DFT results

With r2SCAN + spin-orbit coupling, we obtain for electrons in MgZrN2 (space group Pnma) a Seebeck coefficient at 900 K and a carrier concentration of 1e+18 cm⁻³ of -636 μV/K, a Seebeck coefficient at 900 K and a carrier concentration of 1e+19 cm⁻³ of -438 μV/K, a Seebeck coefficient at 900 K and a carrier concentration of 1e+20 cm⁻³ of -244 μV/K and a Seebeck coefficient at 900 K and a carrier concentration of 1e+21 cm⁻³ of -91 μV/K.
Calculations on hole transport in Ba3 Cr1 N3 (space group P6₃/m) with r2SCAN + spin-orbit coupling (remark: The undoped crystal's own electrons and holes change the coefficient by 10 μV/K or more up to 10²⁰ per cm³ at 300 K, up to 10²¹ at 600 K and up to 10²¹ at 900 K, and the second set's often at heavier doping and lower temperature too. Those values, of which some even have their sign reversed, hang on the overlap, and on giving electrons and holes the same relaxation time. r2SCAN can close a real gap. HSE06 gives these bands no gap) yield a Seebeck coefficient at 900 K and a carrier concentration of 1e+18 cm⁻³ of -29 μV/K, a Seebeck coefficient at 900 K and a carrier concentration of 1e+19 cm⁻³ of -29 μV/K, a Seebeck coefficient at 900 K and a carrier concentration of 1e+20 cm⁻³ of -30 μV/K and a Seebeck coefficient at 900 K and a carrier concentration of 1e+21 cm⁻³ of -39 μV/K.
Calculations on Pt2 Rb1 Se3 (space group R3̄m) with HSE06 yield an optical permittivity ε_opt of 7.86, an index of refraction (n) of 2.80, a double refraction of 1.084, an electronic zero-frequency reflectivity R(0) of 0.225 and a high-frequency polarizability α_∞ of 26.1 Å³ per formula unit.
Calculations on negative charge carriers (e⁻) in 4H-SiC with HSE06 + spin-orbit coupling yield a maximum power factor per unit relaxation time (PF/τ) for Seebeck magnitudes ≥ 100 μV/K at 300 K of 9.0 ×10¹⁰ W/(m K² s) and a maximum power factor per unit relaxation time (PF/τ) for Seebeck magnitudes ≥ 100 μV/K at 600 K of 45 ×10¹⁰ W/(m K² s).